Computed values

N on the O site neighboring Sr on the Hf site in ordered Hf<sub>0.5</sub>Zr<sub>0.5</sub>O<sub>2</sub> [No. 7] (polar orthorhombic phase, Hf and Zr in alternate (001) planes, charge 0, spin 1/2, on the O site with 2 Hf and 1 Zr at a mean 2.11 Å, about C1 symmetry, nucleus: Hf with 7 O at 2.03 to 2.37 Å, 3.0 Å from the atom with the most spin) was studied in HSE (remark: the isotropic part lacks core polarization), where its isotropic ¹⁷⁷Hf hyperfine coupling a equals 10.1 MHz and its axial ¹⁷⁷Hf hyperfine coupling b (A∥ = a + 2b) equals 1.59 MHz.
Within PBEsol on HSE06 geometries, Al on the Hf site neighboring In on the Hf site in monoclinic HfO<sub>2</sub> [No. 14] (charge -1, spin 1/2, about C1 symmetry, nucleus: Hf with 7 O at 2.04 to 2.25 Å, 6.69 Å from the atom with the most spin) (remark: this charge is never the stable one; the isotropic part lacks core polarization) is found to have an isotropic ¹⁷⁷Hf hyperfine coupling a of 1.99 MHz and an axial ¹⁷⁷Hf hyperfine coupling b (A∥ = a + 2b) of 0.34 MHz.